Calculated properties

Task: estimate the DFT-HSE06 result for a peroxide defect formed by hole self-trapping (charge state +2) in amorphous In-Ga-Zn-O (In:Ga:Zn = 1:3:6) (within a few Å of an O site at the valence band maximum, originally coordinated to four Zn atoms at 1.96, 1.96, 2.02 and 2.04 Å) (remark: a learned potential made the glass; not checked against measurements, and a related check on crystals missed; one site in one model).
Answer: trap depth Ec − Et (0/2+) 1.71 eV and trap level Et − Ev (0/2+) 0.82 eV

Task: estimate the DD-PBE0 result for H interstitial defect in amorphous InGaZnO4, cooling rate = 3 K/ps (N = 168 atoms, sample 3) (remark: a learned potential made the glass; not checked against measurements).
Answer: position of the (+1/-1) defect level below the bottom of the conduction band (energetically most favourable site for each charge, hydride centres only at -1) -0.50 eV and trap depth below EC of the (+1/-1) level, with the energetically preferred site taken for each charge -0.15 eV

Q: What does DD-PBE0 give for oxygen vacancy in 5:1:6 amorphous In-Ga-Zn oxide (In:Ga:Zn cation ratio) (site average) (remark: a learned potential made the glass; not checked against measurements; leaves out sites that trap nothing, so probably too deep for the whole film; some of its traps are shallow in r2SCAN, and may ionise in a larger cell)?
A: The trap depth Ec − Et (0/2+) is 0.11 eV, the +2/0 defect level depth below the conduction band edge (positive = below EC), after any hop to a lower-energy site in each charge state is -0.10 eV and the +2/0 transition level below the conduction band, with both charges kept at one site is 0.21 eV.

Q: What does HSE06 (relaxed in HSE06) give for amorphous Ga-Zn-O (Ga:Zn = 1:2) containing one interstitial O2 molecule (at the edge of a void, where it stays an S = 1 O2 molecule at net charge 0, neither O attached to a metal atom) (remark: a learned potential made the glass; not checked against measurements, and a related check on crystals missed; one site in one model; includes a lasting rearrangement of the glass)?
A: The trap depth Ec − Et (1-/0) is 0.50 eV and the trap depth Ec − Et (2-/1-) is 0.76 eV.

Task: estimate the DD-PBE0 result for interstitial O in amorphous In-Zn oxide (In:Zn = 2:1) (at a site where it rests at charge 0 as a peroxide ion, with O bonded to In at 2.18 Å, In at 2.28 Å, In at 2.38 Å, In at 2.59 Å, and O bonded to In at 2.23 Å, In at 2.33 Å, In at 2.49 Å) (remark: a learned potential made the glass; not checked against measurements, and a related check on crystals missed; one site in one model).
Answer: trap depth Ec − Et (2-/0) 0.95 eV and trap level Et − Ev (2-/0) 1.58 eV

Task: estimate the HISS result for substitutional F on the O site in amorphous In-Zn-O (In:Zn = 1:1) (site average) (remark: a learned potential made the glass; not checked against measurements; some sites trap no further electrons; some of its traps are shallow in r2SCAN, and may ionise in a larger cell).
Answer: trap depth Ec − Et (1-/1+) -0.87 eV

Q: What does DFT-r2SCAN give for amorphous indium gallium zinc oxide (In:Ga:Zn = 3:1:2 in atomic ratio) with interstitial oxygen (at a site where it rests at charge 0 as a peroxide ion, with O bonded to Ga at 1.95 Å, Zn at 2.38 Å, and O bonded to Zn at 1.98 Å, In at 2.40 Å, In at 2.50 Å) (remark: a learned potential made the glass; not checked against measurements, and a related check on crystals missed; a single hole may be bound too weakly; one site in one model; includes a lasting rearrangement of the glass)?
A: The trap depth Ec − Et (1-/0) is 0.34 eV, the trap depth Ec − Et (2-/1-) is 0.84 eV, the trap level Et − Ev (1-/0) is 0.87 eV and the trap level Et − Ev (2-/1-) is 0.38 eV.

Task: estimate the HISS result for missing oxygen atom in the amorphous Ga2O3 network (N = 180 atoms, sample 4) (remark: a learned potential made the glass; not checked against measurements; corrected for the glass's own relaxation).
Answer: trap depth below EC of the (+2/0) level, with the energetically preferred site taken for each charge 0.56 eV

Task: estimate the HISS result for O interstitial in an amorphous In-Ga mixed oxide (In:Ga = 2:1 by moles of metal) (site with a peroxide configuration at q = 0, O–Ga = 1.98 Å and O–In = 2.26 Å on one O, O–In = 2.22 and 2.24 Å on the other) (remark: a learned potential made the glass; not checked against measurements, and a related check on crystals missed; a single hole may be bound too weakly; one site in one model).
Answer: trap depth Ec − Et (1-/0) 0.75 eV, trap depth Ec − Et (2-/1-) 1.71 eV, trap level Et − Ev (1-/0) 2.62 eV and trap level Et − Ev (2-/1-) 1.66 eV

Q: What does DFT-HSE06 give for substitutional F on the O site in amorphous In-Ga-O (In:Ga = 1:1) (O site originally coordinated by Ga (2.02 Å) and three In (2.09, 2.17 and 2.33 Å)) (remark: a learned potential made the glass; not checked against measurements; one site in one model; the ion has left its site, so it's more like an interstitial near a neutral vacancy)?
A: The trap depth Ec − Et (1-/1+) is -0.20 eV.

Q: What does HSE06 (relaxed in HSE06) give for substitutional F on the O site in amorphous Ga-Zn-O (Ga:Zn = 1:5) (on a fourfold-coordinated O site with Zn neighbors at 1.93, 1.95, 1.95 and 2.02 Å in the defect-free host) (remark: a learned potential made the glass; not checked against measurements; one site in one model; the ion has left its site, so it's more like an interstitial near a neutral vacancy)?
A: The trap depth Ec − Et (1-/1+) is -0.11 eV.

Q: What does DFT-HSE06 give for amorphous indium gallium zinc oxide (In:Ga:Zn = 2:1:3 in atomic ratio) with interstitial oxygen (at a site where it rests at charge 0 as a peroxide ion, with O bonded to Ga at 1.91 Å, In at 2.38 Å, and O bonded to Zn at 2.01 Å, Zn at 2.02 Å, Zn at 2.15 Å) (remark: a learned potential made the glass; not checked against measurements, and a related check on crystals missed; the RPA puts such levels lower in energy; one site in one model; includes a lasting rearrangement of the glass)?
A: The trap depth Ec − Et (2-/0) is 0.77 eV.